First-principles data

Crystal	Case	Theory	Remark	Result
Ni/Si-terminated NiSi(111) with adsorbed SiClCH₂CHCH₂	-	rev-vdW-DF2	the surface itself rearranges	shortest C–Si bond length between adsorbate and surface 1.92 Å; shortest Si–Ni bond length between adsorbate and surface 2.38 Å; minimum Si-Si bond length between adsorbate and surface 2.40 Å; max. C-C bond length (adsorbate) 1.54 Å; adsorbate C–Si bond length 1.91 Å; adsorbate Si–Cl bond length 2.13 Å
star-C4 adsorbed on Si-terminated C54-TiSi2(111)	star-C4: three bare carbon atoms around a fourth	rev-vdW-DF2	-	shortest C–Si bond length between adsorbate and surface 1.85 Å; shortest C–Ti bond length between adsorbate and surface 2.03 Å; max. C-C bond length (adsorbate) 1.46 Å
CN adsorbate on the silicon-terminated (112) face of tetragonal-phase MoSi₂	-	rev-vdW-DF2	-	shortest C–Si bond length between adsorbate and surface 1.86 Å; adsorbate C–N bond length 1.17 Å
CH₂C(CH₂)N* on Si-terminated NiSi₂(111)	-	rev-vdW-DF2	-	shortest C–Si bond length between adsorbate and surface 1.98 Å; shortest N–Si bond length between adsorbate and surface 1.70 Å; adsorbate C–H bond length 1.10 Å; C-C bond length of the adsorbed species 1.50 Å; adsorbate C–N bond length 1.30 Å